Computed values

Formula & Case & Functional & Remark & ¹⁷O QCC (C_Q) [MHz] \\
\hline
amorphous InGaZnO4 quenched at 270 K/ps & O atom (bonded to 3 In and 1 Zn; 3.22 Å from the defect) at an O vacancy (charge 0; the missing O was bonded to 1 In, 1 Ga and 2 Zn; nearest metals Ga at 1.5 Å, Zn at 1.8 Å, In at 2.3 Å, Zn at 2.6 Å and Ga at 3.4 Å) & HSE06 on r2SCAN geometries & such values missed their lab check; a learned potential made the glass; the structure isn't a minimum in HSE06; includes a lasting rearrangement of the glass & 3.42 \\